First-principles data

With MACE-MPA-0 (machine-learned potential), we obtain for CuRu2P2I2 [F-43m] a formation energy of -0.17 eV/atom.
With DFT-PBEsol, we obtain for ordered Hf₀.₇₅Ti₀.₂₅C [Cmmm, orthorhombic] a formation energy of -0.96 eV/atom.